DFT results

[r2SCAN meta-GGA] periclase (magnesium oxide), N_O–V_O, charge -1 (remark: such values missed their lab check, which had only other elements; the frozen core may make Mg's shifts 10 to 20% too large): mean initial-state Mg 2p binding energy shift of 2 atoms at 1.5 Å from the defect centre, relative to the pristine crystal = -0.91 eV, mean initial-state Mg 2p binding energy shift of 2 atoms at 2.5 Å from the defect centre, relative to the pristine crystal = -0.88 eV, mean initial-state Mg 2p binding energy shift of 2 atoms at 2.6 Å from the defect centre, relative to the pristine crystal = -0.33 eV, magnesium 2p initial-state chemical shift in binding energy, referenced to the perfect lattice and averaged over the 2 atoms in the lower-valued of 2 distinct sets lying 3.3 Å from the centre of the defect = -0.85 eV, average initial-state Mg 2p core-level shift (CLS, binding-energy scale) from pristine bulk for 2 atoms in the shell 3.3 Å from the defect center, higher in value of the shell's 2 environments = -0.34 eV